First-principles data

transition-state theory on optB88-vdW//r2SCAN+rVV10 (no better than guessing on published processes) run on bare W(110) versus methylated amorphous SiO2 (a model of SiOCH), with 2.8 Si-CH3 and 1.4 OH per nm², initial uptake of bis(ethylcyclopentadienyl)ruthenium after the inhibitor acetylacetone (enol) (100 Pa; a layer with a one-molecule gap in each cell wherever it stays), precursor at 10 Pa (remark: r2SCAN+rVV10 missed its lab check on sticking probabilities; first steps on ideal surfaces, not a film's selectivity; one patch of a glass that a learned potential made; the slab may have a lower form; this approach missed its lab check on selectivity; uptake on SiOCH may be too high; uptake on W(110) may be too high) finished: log10 of the ratio of the uptake rate on W(110) to that on SiOCH at 250 °C = 14.7, log10 of the ratio of the uptake rate on W(110) to that on SiOCH at 350 °C = 12.4